Calculated properties

When a Mg–vacancy defect pair (MgSi–VO) in α-quartz SiO2 (minimum-energy configuration at every charge state) is calculated with DD-r2SCAN (remark: the supercell may bias an open shell's anisotropy; not checked against measurements), the slope of the formation energy with tensile biaxial strain in the (001) plane (charge -1, Fermi level at the valence band top) is -96 meV/%, the slope of the formation energy with tensile strain under uniaxial stress along [100] (charge -1, Fermi level at the valence band top, minimum over orientations) is -69 meV/% and the slope of the formation energy with tensile strain under uniaxial stress along [100] (charge -1, Fermi level at the valence band top, maximum over orientations) is 0 meV/%.
When a N atom occupying an O lattice site (NO) in ferroelectric orthorhombic HfO2 (minimum-energy configuration at every charge state) is calculated with DD-r2SCAN (remark: the supercell may bias an open shell's anisotropy; not checked against measurements), the slope of the formation energy with tensile biaxial strain in the (001) plane (charge 0) is -25 meV/% and the slope of the formation energy with tensile strain under uniaxial stress along [100] (charge 0) is -4 meV/%.